Calculated properties

## CsLiF₂ [P4/mmm, no. 123]
optB88-vdW results
remark: doubtful: the cell and its end members may not have kept one structure
LiF–CsF mixing energy (Fm3̄m endmembers as reference): 528.7 meV/atom